DFT results

Compound; Space group; Functional; Result
SrCr₃(P₂O₇)₂; P2₁/c; r2SCAN+U; "mean Bader basin volume (Sr) 18.5 Å³; mean Bader basin volume (Cr) 10.6 Å³; mean Bader basin volume (P) 2.8 Å³; mean Bader basin volume (O) 15.1 Å³"
BaIrPdGe₂; I4̄m2; r2SCAN meta-GGA; resistivity times mean free path along worst axis 34.8 ×10⁻¹⁶ Ω m²
MgPtIn₅; P4/mmm; r2SCAN meta-GGA; "absorption of a small sphere in water (400 to 700 nm) 8.9 μm²/μm³; absorption of a small sphere in water (700 to 1350 nm) 2.0 μm²/μm³"
Cu4OF5; Pmn21; HSE06 hybrid DFT; calculated least direct gap 0.41 eV
KZn₂(BO₃)Cl₂; R32; r2SCAN meta-GGA; "mean Bader basin volume (K) 22.6 Å³; mean Bader basin volume (Zn) 11.4 Å³; mean Bader basin volume (B) 1.7 Å³; mean Bader basin volume (O) 16.7 Å³; mean Bader basin volume (Cl) 37.3 Å³"
ordered SnSe₀.₅S₀.₅; Pmc2₁; r2SCAN+rVV10 shifted to the HSE06 gap; "refractive index at long wavelengths 3.68; electronic permittivity 13.6; refractive index at 589 nm 5.13; birefringence at long wavelengths 0.183; birefringence at 589 nm 1.301; onset of direct absorption at 1 per μm 1.46 eV"
SrTi₄O₈; P1̄; r2SCAN+U; net moment 0.0 μB/atom
Y₄CoAg₃; P4/mmm; r2SCAN meta-GGA; states at the Fermi level 0.66 per eV per atom
(CH6N3)(BF4); R3m; r2SCAN+rVV10; "field gradient Vzz (C) 2.69 ×10²¹ V/m²; field gradient's asymmetry (C) 0.00; field gradient Vzz (H) 3.48 ×10²¹ V/m²; field gradient's asymmetry (H) 0.19; quadrupole coupling size (H) 0.240 MHz; highest NQR line (H) 0.192 MHz"
TiVMo₆; P4/mmm; r2SCAN meta-GGA; "elastic constant (C11) 360 GPa; elastic constant (C12) 217 GPa; elastic constant (C13) 153 GPa; elastic constant (C33) 422 GPa; elastic constant (C44) 73.4 GPa; elastic constant (C66) 134 GPa"
La4Sc; I4/mmm; r2SCAN meta-GGA; "interband ε2 (0.5 eV) 51; interband ε2 (0.75 eV) 43; interband ε2 (1 eV) 41; interband ε2 (1.25 eV) 43; interband ε2 (1.5 eV) 42; interband ε2 (2 eV) 22"
La₂AuZn₄Ge₃; P4̄m2; r2SCAN meta-GGA; resistivity times mean free path along worst axis 147 ×10⁻¹⁶ Ω m²